Q: What does r²SCAN+rVV10 give for a slab model of the orthorhombic Pca21 HfO$_2$ (011) surface (free-standing, 8 cation layers) (polar axis along c, 3 NH$_3$ adsorbed on each surface per 37 Å² cell) (remark: not checked against measurements)?
A: The mean metal–NH$_2$ distance for NH$_2$ bonded to 1 metal atom at the negative polar face is 2.18 angstrom, the Bader charge averaged over NH$_2$ species bonded to 1 cation at the surface with negative bound charge is -0.64 e, the mean metal–NH$_3$ distance for NH$_3$ bonded to 1 metal atom at the negative polar face is 2.33 angstrom, the Bader charge averaged over NH$_3$ species bonded to 1 cation at the surface with negative bound charge is 0.04 e, the mean bond length of oxygen with 2 cation neighbours on the negatively polarised face is 2.05 angstrom and the mean Bader charge q$_B$ of oxygen with 2 cation neighbours at the negatively polarised face is -1.29 e.